{"compound": "Hf2TiN2", "space_group": "P2/m", "method": "DFT (PBEsol)", "average nearest-neighbor distance around Ti (CN = 3) [Å]": 2.127}
{"compound": "Ti3Zr3N4", "space_group": "Cm", "method": "DFT (PBEsol)", "average nearest-neighbor distance around Ti (CN = 3) [Å]": 2.079}